When a neutral potassium vacancy in NbKO$_{3}$ (P4mm) (simulation box of 30 atoms) is calculated with r2SCAN meta-GGA, the average outward movement of the atoms coordinating the defect site is 0.029 Å and the maximum host-atom displacement is 0.055 Å.

When a neutral lanthanum vacancy in FeLaSi (P4/nmm) (simulation box of 24 atoms) is calculated with r2SCAN meta-GGA, the average outward movement of the atoms coordinating the defect site is -0.014 Å and the maximum host-atom displacement is 0.054 Å.

When a neutral tellurium antisite on the arsenic site in Ge$_{2}$As$_{2}$Te$_{5}$ (P$\bar{3}$m1) (simulation box of 36 atoms) is calculated with rVV10, the average outward movement of the atoms coordinating the defect site is 0.117 Å and the maximum host-atom displacement is 0.250 Å.

When a neutral tellurium antisite on the antimony site in Li$_{3}$SbTe$_{4}$ (P$\bar{4}$3m) (simulation box of 32 atoms) is calculated with DFT (PBE), the average outward movement of the atoms coordinating the defect site is 0.073 Å and the maximum host-atom displacement is 0.073 Å.

We ran DFT-LDA on a neutral Na vacancy in Na3OCl (Pm-3m) (35-atom cell) and found that its average outward movement of the atoms coordinating the defect site is 0.052 Å and its maximum host-atom displacement is 0.440 Å.

When a neutral zinc vacancy in ordered Zn$_{2}$Sn$_{0.5}$Si$_{0.5}$O$_{4}$ (I$\bar{4}$) (simulation box of 28 atoms) is calculated with DFT (PBEsol), the average outward movement of the atoms coordinating the defect site is 0.095 Å and the maximum host-atom displacement is 0.223 Å.

When a neutral zinc vacancy (site 1 of 2) in ordered Cd$_{0.2}$Hg$_{0.4}$Zn$_{0.4}$Te (Imm2) (simulation box of 30 atoms) is calculated with DFT (PBEsol), the average outward movement of the atoms coordinating the defect site is -0.171 Å and the maximum host-atom displacement is 0.229 Å.

We ran DFT (PBE) on a neutral oxygen vacancy (next to 4 Mg and 2 Zn) in ordered Mg$_{0.75}$Zn$_{0.25}$O (Cmmm) (simulation box of 32 atoms) and found that its average outward movement of the atoms coordinating the defect site is -0.045 Å and its maximum host-atom displacement is 0.306 Å.

When a neutral zirconium antisite on the strontium site in NbZrSrBaO$_{6}$ (F$\bar{4}$3m) (simulation box of 40 atoms) is calculated with DFT (PBEsol), the average outward movement of the atoms coordinating the defect site is -0.060 Å and the maximum host-atom displacement is 0.060 Å.

We ran r2SCAN meta-GGA on a neutral gold antisite on the iodine site in AuRbIBr$_{2}$ (P$\bar{1}$) (simulation box of 30 atoms) and found that its average outward movement of the atoms coordinating the defect site is -0.359 Å and its maximum host-atom displacement is 0.954 Å.

When a neutral hafnium vacancy (next to 5 C and 1 N) in Hf$_{3}$C$_{2}$N (I4/mmm) (simulation box of 30 atoms) is calculated with DFT (PBEsol), the average outward movement of the atoms coordinating the defect site is 0.088 Å and the maximum host-atom displacement is 0.117 Å.

When a neutral Al vacancy in AlVC2 (P63mc) (32-atom cell) is calculated with DFT (PBEsol), the average outward movement of the atoms coordinating the defect site is 0.097 Å and the maximum host-atom displacement is 0.120 Å.

We ran DFT (PBEsol) on a neutral hydrogen vacancy (next to 1 Ce, 10 H and 3 Y) in CeY$_{2}$H$_{9}$ (P$\bar{3}$m1) (simulation box of 36 atoms) and found that its average outward movement of the atoms coordinating the defect site is -0.171 Å and its maximum host-atom displacement is 0.818 Å.

We ran DFT (PBE) on a neutral oxygen vacancy in ZnYAsO (P4/nmm) (simulation box of 32 atoms) and found that its average outward movement of the atoms coordinating the defect site is 0.044 Å and its maximum host-atom displacement is 0.052 Å.

We ran r2SCAN meta-GGA on a neutral nickel vacancy in Pt2Mo-type Ni$_{2}$V (simulation box of 27 atoms) and found that its average outward movement of the atoms coordinating the defect site is -0.022 Å and its maximum host-atom displacement is 0.059 Å.

When a neutral phosphorus antisite on the arsenic site in ordered InP$_{0.5}$As$_{0.5}$ (I$\bar{4}$2d) (simulation box of 32 atoms) is calculated with DFT (PBEsol), the average outward movement of the atoms coordinating the defect site is -0.060 Å and the maximum host-atom displacement is 0.061 Å.

When a neutral hafnium vacancy in HfC (I4/mmm) ((001)-oriented, in-plane biaxial strain of -0.8%, supercell size 32 atoms) is calculated with DFT (PBE), the average outward movement of the atoms coordinating the defect site is 0.090 Å and the maximum host-atom displacement is 0.101 Å.

We ran DFT-LDA on a neutral germanium vacancy (site 7 of 9) in ordered Ge$_{0.9}$Si$_{0.1}$ (Cm) (simulation box of 30 atoms) and found that its average outward movement of the atoms coordinating the defect site is -0.386 Å and its maximum host-atom displacement is 0.512 Å.

We ran DFT (PBEsol) on a neutral germanium antisite on the tellurium site in α-GeTe ((0001)-oriented, in-plane biaxial strain of +1.6%, supercell size 32 atoms) and found that its average outward movement of the atoms coordinating the defect site is -0.212 Å and its maximum host-atom displacement is 0.292 Å.

When a neutral bismuth antisite on the tellurium site (next to 3 Bi) in BiSnSbTe$_{4}$ (R3m) (simulation box of 28 atoms) is calculated with rev-vdW-DF2, the average outward movement of the atoms coordinating the defect site is -0.107 Å and the maximum host-atom displacement is 0.122 Å.

When a neutral lithium antisite on the chromium site in TiCrLiO$_{4}$ (Imma) (simulation box of 28 atoms) is calculated with DFT (PBEsol), the average outward movement of the atoms coordinating the defect site is 0.104 Å and the maximum host-atom displacement is 0.146 Å.

When a neutral silicon antisite on the sulfur site in ZrSiS (Cmme) ((110)-oriented, in-plane biaxial strain of +1.6%, supercell size 24 atoms) is calculated with DFT (PBEsol), the average outward movement of the atoms coordinating the defect site is 0.014 Å and the maximum host-atom displacement is 0.062 Å.

We ran DFT (PBE) on a neutral Cl vacancy in H4FeO2Cl2 (C2/m) (36-atom cell) (remark: doubtful: the result may have an error that comes from the set-up or the analysis) and found that its average outward movement of the atoms coordinating the defect site is 0.515 Å.

We ran DFT (PBEsol) on a neutral sulfur vacancy (site 1 of 3) in ZnCd$_{6}$S$_{7}$ (R3) (simulation box of 28 atoms) and found that its average outward movement of the atoms coordinating the defect site is -0.246 Å and its maximum host-atom displacement is 0.583 Å.